Calculated properties

With scalar-relativistic r2SCAN, we obtain for an isolated system of one neutral aluminum atom and one neutral palladium atom (unrestricted formalism, lowest electronic state obtained) a number of excess majority-spin electrons at a distance of 1.8 Å of 1 and a number of excess majority-spin electrons at a distance of 2 Å of 1.